DFT results

Crystal, Space group, System, Functional, Remark, Result
bare Rh(111), -, "reaction TaCl5 → TaCl4* + Cl* (dissociative adsorption), 0.99 nm² cell", r2SCAN+rVV10, this method missed its lab check on barriers; r2SCAN+rVV10's magnetism here may be an artefact, activation barrier (from the adsorbed state) 0.07 eV; transition-state energy (relative to the separated reactants) -3.47 eV; reverse barrier 0.48 eV
amorphous Ga-Zn-O with Ga:Zn = 1:1, -, "O atom (bonded to 2 Ga and 1 Zn; 2.67 Å from the defect) at interstitial H (charge +1; as a hydroxyl; nearest metals Ga at 2.4 Å, Ga at 2.5 Å, Zn at 2.8 Å, Zn at 2.8 Å and Ga at 3.0 Å)", HSE06 on r2SCAN geometries, such values missed their lab check; a learned potential made the glass, quadrupole coupling C_Q of ¹⁷O 5.37 MHz
amorphous InGaZnO4 quenched at 270 K/ps, -, "O atom (neighbours Ga at 1.92 Å (which has 5 O), Zn at 1.98 Å (5 O), In at 2.08 Å (6 O)), quenched, defect-free, sample ID 8, 1 eV broadening applied, energy calibrant: measured ZnO peak", r2SCAN with half a core hole, such values missed their lab check; a learned potential made the glass, onset of the O K-edge absorption (where the cross-section reaches 0.25 Mb) 531.68 eV; centroid of the O K-edge absorption (over 528 to 548 eV) 538.73 eV; peak energy of the O K-edge absorption (1st of 4 peaks) 533.7 eV; peak energy of the O K-edge absorption (2nd of 4 peaks) 537.2 eV; peak energy of the O K-edge absorption (3rd of 4 peaks) 538.7 eV; peak energy of the O K-edge absorption (4th of 4 peaks) 541.0 eV
amorphous In-Ga-O with In:Ga = 1:1, -, "O atom (bonded to 1 In and 2 Ga; 3.65 Å from the defect) at an O vacancy holding one H (charge -1; as H on metal; the missing O was bonded to 4 In; nearest metals In at 2.0 Å, In at 2.1 Å, In at 2.3 Å, In at 2.4 Å and In at 3.8 Å)", r2SCAN, "such values missed their lab check; a learned potential made the glass; it may ionize in a larger cell; metals trap two of the electrons, and in HSE06 such forms are almost never as stable as charge +1", quadrupole coupling C_Q of ¹⁷O 3.60 MHz; field-gradient asymmetry η 0.58
"aqueous conversion of [Hf(C2O4)(OH)(H2O)4]⁺ (pentagonal bipyramidal, singlet, ligand bound by 2 carboxyl O) to [Hf(C2O4)(OH)(H2O)5]⁺ (dodecahedral, singlet, ligand bound by 2 carboxyl O)", -, "balanced by liquid water; ligand, in any protonation state: oxalate", r2SCAN-D4/SMD//B3LYP-D4 with no outer waters, not checked against measurements, standard Gibbs energy change at 25 °C 10.3 kJ/mol
amorphous HfO2 with 6.7 F per nm², -, "C atom (bonded to 2 O and C) of intact adsorbed acetic acid, coverage 0.84 per nm²", HSE06 ΔSCF on r2SCAN+rVV10 geometries, "not checked against measurements; one small patch, and a learned potential made the glass; the surface is metastable, as it has a lower form; at best metastable, as a reacted form is lower; a bond of the surface opens; less sure, as electrons probably drifted into a level that the hole pulls down", core-level C 1s binding-energy shift (relative to C bonded to 2 O and C in gaseous AcOH) 0.29 eV
bare α-Al2O3(0001), -, "ordered monolayer of the phosphonic acid C6H2F5O3P (R-PO(OH)2 → RPO3H* + H*, R = pentafluorophenyl, H* on a surface anion), 2.56 molecules per nm², 1 per cell", rev-vdW-DF2, "protons moved, so the layer isn't quite the equation's product; includes a rearrangement of the surface", mean number of bonds to the surface 3 per molecule; mean bond length from the molecule's O to the surface's Al 1.82 Å
amorphous In-Ga-O with In:Ga = 1:2, -, "In atom (bonded to 6 O at 2.02 to 2.39 Å), pristine, quenched model 5", LAK on r2SCAN geometries, "such values missed their lab check, which had only other elements; a learned potential made the glass; the sign means little, as η is near 1", quadrupole coupling C_Q of ¹¹⁵In -312 MHz
gallium(III) phosphide (GaP), -, K_Ga, DD-RSH-CAM, -, "distance from the K atom to its nearest neighbour, P (charge 0) 2.78 Å; displacement of the K atom from the lattice site (charge 0) 1.21 Å; distance from the K atom to its nearest neighbour, P (charge -1) 2.70 Å; displacement of the K atom from the lattice site (charge -1) 1.05 Å; distance from the K atom to its nearest neighbour, P (charge -2) 2.71 Å; displacement of the K atom from the lattice site (charge -2) 0.98 Å"
non-polar o-HfO2 (Pbcn) with 3.12% of the O sites empty and no compensating dopant, -, "Hf32O62 supercell in its lowest-energy orientation, clamped to the -2% biaxially strained (001) plane of the polar phase", r2SCAN+rVV10, -, mean Bader charge of Hf 2.65 e; mean Bader charge of O -1.37 e
cobalt aluminide (CoAl), "Pm-3m, no. 221", "chemical (antisite) disorder, long-range order parameter S = 0.75 (S = 1 fully ordered, S = 0 fully random), ferromagnetic starting moments", PBEsol, from only two cells, typical distance from Al to the nearest Al 2.58 Å; typical distance from Al to the nearest Co 2.40 Å; typical distance from Co to the nearest Co 2.50 Å
bare RuAl(110), -, "surface Ru atom (bonded to 6 Al and 4 Ru, and to C of the adsorbate; 0.1 Å above the adsorbate-free surface's top heavy atom) beside intact adsorbed NiCp2, coverage 1.00 per nm²", PBEsol ΔSCF on r2SCAN+rVV10 geometries, "its lab check passed, but had no case like this; partly dissociated, with a bond stretched by over 18%", core-level Ru 3d5/2 binding-energy shift (relative to the substrate's own line) 0.11 eV